{"compound": "Ru Σ7 (0001) twist GB (hcp) with Cl", "system": "one solute atom per 1.33 nm²", "method": "DFT (r2SCAN)", "remark": "not checked against measurements", "free-surface segregation energy, ΔE_seg^FS, relative to substitutional solute in bulk Ru, with the solute where cleavage leaves it (negative = segregation favored) [eV]": -4.78}